First-principles data

CdSnAsSb(010) (No. 9), 17.9 Å slab by PBEsol+D3(BJ) → conduction band minimum below the vacuum level 4.44 eV
NiAlP (F-43m), (110) surface, 3.8 Å film by DFT-LDA → WF 4.56 eV